α-cristobalite SiO2(101) with 4.9 single silanols per nm², band of the Mo-Cl stretch of Cl bonded to Mo (mixed with the Mo-S stretch of SH bonded to Mo; one mode per cell) at the reacting site after the step O-MoOCl3* + H2S → O-MoOCl2(SH)* + HCl (earlier: MoOCl4 binds at O-H and loses Cl as HCl), 1.6 nm² cell | DFT (PBEsol) (remark: the product may have lower forms) | mean length of the bonds involved in the stretch: 2.325 Å
Si₃N₄/Al₀.₂₅Ga₀.₇₅N stack with interfaces on the polar Al₀.₂₅Ga₀.₇₅N faces, N atom (bonded to 2 Si at 1.68 to 1.71 Å and 1 Ga at 1.91 Å; 2.7 Å from the defect's centre; 1.1 Å into the amorphous Si3N4 from the interface at the metal face (0001) of Al0.25Ga0.75N) at an N dangling bond (backed by two Si and one Al) (charge -1; 1.1 Å into the amorphous Si3N4 from the interface at the metal face (0001) of Al0.25Ga0.75N) in a stack | r2SCAN ΔSCF on HSE06 geometries (remark: atoms' shifts narrowly missed their lab check; one small model of the interface) | E_B(N 1s, with defect) − E_B(N 1s, same atom without defect): -0.77 eV